First-principles data

With DFT (PBEsol), we obtain for In2Ga5N6Sb (R3m) a density of states within about 0.4 eV of the Fermi level of 0.097 states/eV per atom. Calculations on Co3PdPt2 (Amm2) with PET-OMat-S (machine-learned potential) yield a bulk modulus of 177 GPa. Calculations on YZnAl (P63/mmc) with DFT (PBEsol) yield a volume of 20 Å³/atom. With DFT (PBEsol), we obtain for Y3PtAg2 (P4/mmm) a formation energy of -0.6 eV/atom. Calculations on fluorite-type PbO2 (at 3 GPa) with GW (G₀W₀@PBEsol) yield a calculated band gap of 0.0 eV. Measurements on PbO2 (β, P42/mnm) at ambient pressure find an optical gap of 1.7 eV. With DFT (r2SCAN), we obtain for BaLa2Nb2O9 (I4/mmm) (+1% uniaxial strain along [100]) (remark: doubtful) a hole mass (harmonic mean over directions) of 1.829 m_e. With DFT (r2SCAN), we obtain for BaCu4P2 (R-3m) (-1% biaxial strain in the (0001) plane) a lattice constant a of 4.022 Å, a lattice constant c of 24.58 Å, a density of 6.558 g/cm³, a mean distance to the nearest neighbour of 2.473 Å, a shortest distance from P to its first shell of neighbours of 2.340 Å and a longest distance from P to its first shell of neighbours of 2.648 Å. Calculations on MnFe4Pt3 (Pmm2) with MACE-MPA-0 (machine-learned potential) (remark: not the ground state) yield a formation energy of -0.1 eV/atom.